Compound, Symmetry, Theory, Remark, top zone-centre optical mode [cm-1]
W2Ru5, R-3m, PET-OMAD-S (machine-learned potential), without LO-TO splitting, 211